Calculated properties

According to optB88-vdW//rev-vdW-DF2, the elementary step CHCHO* + O* → CHCO* + OH* on Ir(100) (remark: not checked against measurements) has a surface reaction energy ΔE, each adsorbate in its own cell of -0.20 eV.

At the HSE06 hybrid DFT level, Ga_As near the Al₂O₃/In₀.₅Ga₀.₅As(001) heterointerface on the cation-terminated face (4.7 Å into the In0.5Ga0.5As from interface 2, the lower cation-terminated (001) face of In0.5Ga0.5As against Al2O3, at a site bonded to 2 Ga + 2 In) (remark: one site in one model; not converged with the cell's size; this method missed its lab check; includes rebonding) shows an ε_vert(0→-1) − E_VBM(In₀.₅Ga₀.₅As) of 0.84 eV, an E_relax after vertical transition (0 → -1) of 0.44 eV, an ε_vert(-1→0) − E_VBM(In₀.₅Ga₀.₅As) of 0.13 eV, an E_relax after vertical transition (-1 → 0) of 0.27 eV and a mass-weighted displacement ΔQ between charge states 0 and -1 of 4.5 amu^½ Å.

At the CCSD(T)//ωB97X-D3(BJ) level, ion-pair production in the gas phase (e + Pd(CO)₃ → CO⁺ + Pd(CO)₂⁻ + e) (remark: not checked against measurements) shows a thermochemical threshold Eth(0 K) of 14.21 eV.

According to rev-vdW-DF2//r2SCAN+rVV10, the reaction N2H4(g) → N2H3* + H* (dissociative adsorption; N2H3 goes to the In atom and H to the N atom) at two bonded surface atoms (bare In and bare N) on clean InN (101̄0) (1.61 nm² cell) (remark: r2SCAN+rVV10 missed its lab check on barriers) has an activation barrier relative to the adsorbed state of 0.70 eV, an ETS relative to separated reactants of -1.05 eV and a reverse activation barrier Ea(rev) of 1.50 eV.

At the r2SCAN ΔSCF on r2SCAN+rVV10 geometries level, an N atom (in C2H6N; bonded to 2 C, and to 2 Cu of the surface) of the adsorbed product of the step Ti(NMe2)4 → Ti(NMe2)3* + NMe2* on bare Cu(100) (coverage 0.99 per nm²) (remark: not checked against measurements; the product may have lower forms) shows a N 1s binding energy shift with respect to N bound to 2 C and one Ti in gas-phase TDMAT (work function of the adsorbate-free surface added) of -0.43 eV, an initial-state part of the N 1s shift (relative to N bonded to 2 C and Ti in gaseous Ti(NMe2)4, after adding the adsorbate-free surface's work function) of 1.81 eV and a final-state (screening) part of the N 1s shift (relative to N bonded to 2 C and Ti in gaseous Ti(NMe2)4, after adding the adsorbate-free surface's work function) of -2.24 eV.

According to r2SCAN meta-GGA, a suspended 0.47 nm diameter [21̄1̄0]-oriented nanowire of ditantalum nitride (Ta₂N) [P3̄m1, trigonal] (4 atoms per repeat, as Ta2N2) (remark: magnetic here, unlike the bulk, perhaps spuriously) has a max. site magnetic moment of 0.30 μB, a min. on-site moment μ_min (negative if antiparallel to μ_max) of -0.30 μB and a sum of local magnetic moments per 4-atom cell of 0.00 μB.

According to r2SCAN+rVV10, orthorhombic Pca2_1 ZrO₂:Sr (3.12% of cation sites) with compensating vacancies on 1.56% and additional uncompensated vacancies on 3.12% of the O sites (stress-free, one quasi-random Zr31SrO61 cell, single domain, axis 1 the long one and 3 along the polarization as counted from fluorite) (remark: not checked against measurements) has a piezoelectric charge constant d33 of -4.1 pm/V, a piezoelectric charge constant d31 of -0.7 pm/V, a piezoelectric charge constant d32 of -3.4 pm/V, a piezoelectric charge constant d15 of -2.0 pm/V, a piezoelectric charge constant d24 of 8.2 pm/V and a d33,f of a substrate-clamped film along the c axis of -5.48 pm/V.

According to GGA-PBEsol, the band of the symmetric B-H stretch of BH2 bonded to two Si (one mode per cell) at the reacting site after the step BH3(g) → BH2* + H* (at neighbouring atoms of two dimers in one row (bare Si and bare Si)) on (001) face of silicon (2×1 structure, rest of the surface covered with H) (2.4 nm² cell) (remark: the product may have lower forms) has an average length of the stretching bonds of 1.211 Å.

According to PBEsol on HSE06 geometries, Pd substituting for Mg in magnesium oxide (MgO) (charge -1, spin 1/2, about D4h symmetry, nucleus: Mg with 6 O at 1.92 to 2.13 Å, 4.3 Å from the atom with the most spin, mean of 2 alike) (remark: the isotropic part lacks core polarization) has a ²⁵Mg isotropic hyperfine coupling constant of 0.56 MHz and a b(²⁵Mg) = (A∥ − a)/2 of -0.03 MHz.

According to r2SCAN meta-GGA, an O atom (bonded to 2 In and 1 Ga; 3.50 Å from the defect) at interstitial H (charge +1; as a hydroxyl; nearest metals In at 2.5 Å, In at 2.5 Å, In at 2.7 Å, Zn at 3.0 Å and In at 3.3 Å) in amorphous In-Ga-Zn oxide (In:Ga:Zn = 2:1:2) (remark: not checked against measurements; a learned potential made the glass; without the cell's charged background, about 0.2 eV higher per unit of positive charge; with the core hole its sign may differ) has an O 1s binding energy shift in the initial-state approximation, relative to the O mean in the pristine film of 0.44 eV and an O 1s binding energy shift in the initial-state approximation, relative to the same atom without the defect of -0.08 eV.

At the ωB97M-V/C-PCM//B3LYP-D4 level, the aqueous-phase oxidation of Ge(SiH₃)(OH)F-SiH₃ (a model cluster for SiGe) with H₂O₂ at the Ge-Si bond (3 further explicit waters, etchant at 1 mol/L, multistep oxidation) (remark: this method missed its lab check; in ωB97M-V/SMD it lies below a neighboring minimum, so is no barrier from that side) shows a Gibbs energy change from the separated reactants to transition state 2 (Ge–Si bond scission accompanied by 2 hydrogen transfers) at 25 °C of 62.1 kJ/mol.

At the PBEsol on HSE06 geometries level, Pd substituting for Zn in zinc oxide (ZnO) (charge +2, spin 1, about C3v symmetry) shows a combined contribution of all oxygen atoms to the net spin magnetisation of 1.04 electrons, a combined contribution of all palladium atoms to the net spin magnetisation of 0.81 electrons and a combined contribution of all zinc atoms to the net spin magnetisation of 0.14 electrons.